Crystal  Symmetry  Case  Theory  Remark  Result
YSc₂GaN₄  Pmm2, No. 25  -  PET-OMAD-S (machine-learned potential)  without LO-TO splitting  highest Γ-point phonon frequency 626 cm^-1
C6Br4O6Ru2  C2/m  at 1 GPa  DSH  -  computed minimum direct band gap 5.128 eV